{"formula": "tungsten disulfide (WS₂)", "sg": "P-6m2, hexagonal", "xc": "r2SCAN+D4", "density ρ [g/cm³]": 6.91, "energy above the lowest-energy combination of other phases [meV/atom]": 22, "measured": "WS2 (tungstenite, hexagonal, P63/mmc): density = 7.5 g/cm³ (283 K)"}
{"formula": "PbBi₂O₄", "sg": "C2/c, monoclinic", "case": "element: Bi", "xc": "GGA-PBE", "Bi EFG V_zz [10²¹ V/m²]": -44.93, "EFG asymmetry parameter η at Bi": 0.52, "²⁰⁹Bi nuclear quadrupole coupling constant (NQCC) [MHz]": 458.5, "highest ²⁰⁹Bi NQR frequency [MHz]": 74.7}
{"formula": "YB₂C₂", "sg": "Pmmm, orthorhombic", "xc": "r²SCAN", "calculated bandgap [eV]": 0.00, "measured": "YB2C2 (phase not stated): band gap = 0 eV (a metal, no gap)"}
{"formula": "Ba₃Hf₃O₆(BO₃)₂", "sg": "P-62m, hexagonal", "xc": "r²SCAN", "magnetization M [μB per atom]": 0.00}
{"formula": "Pb₂CdWO₆", "sg": "R-3, rhombohedral", "case": "spin polarisation off", "xc": "HSE06", "average volume per atom [A^3/atom]": 13.9}
{"formula": "Li₄MgAl", "sg": "Immm, orthorhombic", "xc": "r²SCAN", "density ρ [g/cm³]": 1.22, "energy above the lowest-energy combination of other phases [meV/atom]": 18, "cohesive energy [eV per atom]": 2.02, "DOS at E_F [per eV per atom]": 0.35}
{"formula": "ordered Rb₀.₅Na₀.₅NbS₂", "sg": "P-3m1, trigonal", "case": "temperature: 300", "xc": "Boltzmann equation in PET-MAD, on a structure that the potential relaxed and DFT didn't", "off-diagonal fraction κ_OD/κ_L at 300 K (phonon Boltzmann transport, MLFF) [%]": 1, "proportion of heat-carrying phonon scattering due to 4-phonon interactions at 300 K (Peierls-Boltzmann equation, machine-learning force field) [%]": 8, "phonon mean free path at 50% cumulative lattice thermal conductivity at 300 K (BTE, machine-learning potential) [nm]": 28.4}
{"formula": "BeGaF₅", "sg": "C2/c, monoclinic", "xc": "r²SCAN", "optical dielectric constant": 1.97}
{"formula": "Sr₂BiAlO₆", "sg": "Fm-3m, cubic", "xc": "r²SCAN", "average volume per atom [A^3/atom]": 12.5}
{"formula": "LiBeCl₃", "sg": "C2/m, monoclinic", "xc": "r2SCAN+rVV10", "density ρ [g/cm³]": 2.13, "energy above the lowest-energy combination of other phases [meV/atom]": 34, "cohesive energy [eV per atom]": 3.74}
{"formula": "gallium germanium telluride (GaGeTe)", "sg": "R-3m, rhombohedral", "xc": "r2SCAN+D4", "minimum splitting between the top two valence bands near the VBM [eV]": 0.65, "minimum eigenvalue of the hole effective-mass tensor [m_0]": 0.10, "m_h* along the heaviest direction [m_0]": 0.80, "vertical energy spacing from the valence band edge to the next band below [eV]": 0.74, "average effective mass of the heavier carrier [m_0]": 0.24, "electron–hole directional contrast": 12.7}
{"formula": "tin antimonide (SnSb)", "sg": "P-3m1, trigonal", "xc": "r2SCAN+rVV10", "α_sol (flat surface) [%]": 14, "quasi-static Q_LSPR (−ε_1/ε_2) at 633 nm": 1.77, "optical reflectivity at a wavelength of 633 nm [%]": 86, "visible light transmittance of a film 10 nm thick [%]": 14, "633 nm reflectivity contrast between light polarizations [points]": 0, "⟨ε_2^inter⟩ (λ = 800–2500 nm)": 123.9}
{"formula": "ZrNi₄P₂", "sg": "P4₂/mnm, tetragonal", "xc": "r²SCAN", "calculated bandgap [eV]": 0.00}
{"formula": "Ba2Bi4GeS10", "sg": "P42/mbc", "xc": "HSE06", "calculated minimum direct energy gap [eV]": 2.14}
{"formula": "Cs₂RbYCl₆", "sg": "Fm-3m, cubic", "xc": "r2SCAN+rVV10", "remark": "without LO-TO splitting", "highest-frequency Γ mode without LO–TO splitting [1/cm]": 296}
{"formula": "In₃Al₃Si₅O₁₆", "sg": "P1, triclinic", "xc": "r2SCANh", "average volume per atom [A^3/atom]": 15.5}